With r2SCAN + T-matrix and Boltzmann transport, we obtain for an erbium-on-carbon substitution in 3C-SiC (F-43m, no. 216) (q = +3, Er relaxed off-site to a vacancy–interstitial-like geometry, no electron–phonon scattering, defect density 1e20 cm⁻³) (remark: this method missed its lab check on dopants that give free carriers; the defect's scattering is probably a little low; may not be converged in the phonon mesh) a κ<sub>lat</sub> at room temperature with the defect modeled as a pure force-constant perturbation of 196 W m-1 K-1.